DFT results

- tetragonal HfPd2Si2 (space group #139), neutral Pd antisite on the Hf site, 25-atom cell: r²SCAN avg. 1NN radial relaxation around the defect (+ outward, − inward) 0.014 Å, maximum host-atom displacement 0.105 Å
- PdPbF6 (space group R-3m), neutral Pb vacancy, 32-atom cell: r²SCAN avg. 1NN radial relaxation around the defect (+ outward, − inward) 0.118 Å, maximum host-atom displacement 0.198 Å
- monoclinic Mo3ReS7Te (space group #6), neutral S vacancy (site 1 of 7), 24-atom cell: rVV10 avg. 1NN radial relaxation around the defect (+ outward, − inward) -0.022 Å, maximum host-atom displacement 0.134 Å
- Zn7S5Se2 (space group Imm2), neutral S vacancy (site 1 of 3), 28-atom cell: HSE06 avg. 1NN radial relaxation around the defect (+ outward, − inward) -0.232 Å, maximum host-atom displacement 0.530 Å
- tetragonal CsNa2SbSe4 (space group #121), neutral Cs vacancy, 32-atom cell: r²SCAN avg. 1NN radial relaxation around the defect (+ outward, − inward) -0.007 Å, maximum host-atom displacement 0.130 Å
- tetragonal MnIr7 (space group #139), neutral Mn vacancy, 32-atom cell: r²SCAN avg. 1NN radial relaxation around the defect (+ outward, − inward) -0.039 Å, maximum host-atom displacement 0.040 Å
- tetragonal ZrTiSi (space group #129), neutral Zr antisite on the Ti site, 24-atom cell: r²SCAN avg. 1NN radial relaxation around the defect (+ outward, − inward) 0.051 Å, maximum host-atom displacement 0.053 Å
- trigonal ZrTi3C2S2 (space group #156), neutral C vacancy (next to 6 Ti), 32-atom cell: r²SCAN avg. 1NN radial relaxation around the defect (+ outward, − inward) 0.102 Å, maximum host-atom displacement 0.102 Å
- tetragonal Be12Nb (space group #139), neutral Nb antisite on the Be site (12-fold site), 52-atom cell: r²SCAN avg. 1NN radial relaxation around the defect (+ outward, − inward) 0.131 Å, maximum host-atom displacement 0.201 Å
- tetragonal HfMnPd6 (space group #123), neutral Mn vacancy, 32-atom cell: r²SCAN avg. 1NN radial relaxation around the defect (+ outward, − inward) 0.001 Å, maximum host-atom displacement 0.016 Å
- tetragonal Zr2TiNi9 (space group #123), neutral Zr antisite on the Ni site (site 3 of 4), 48-atom cell: r²SCAN avg. 1NN radial relaxation around the defect (+ outward, − inward) 0.099 Å, maximum host-atom displacement 0.167 Å
- cubic Y4Ir7Ge6 (space group #229), neutral Ge antisite on the Ir site (4-fold site), 34-atom cell: r²SCAN avg. 1NN radial relaxation around the defect (+ outward, − inward) 0.170 Å, maximum host-atom displacement 0.171 Å